[r2SCAN] infinite-layer SrCuO2 (P4/mmm, no. 123), Sn substituting for Cu, 1 in every 8 substituted: unit cell dimension a = 3.976 angstrom, c-axis lattice parameter = 3.415 angstrom, ⟨dNN⟩ (dopant site, 4-fold coordination) = 2.034 angstrom, relative change in mean atomic volume = 2.652 %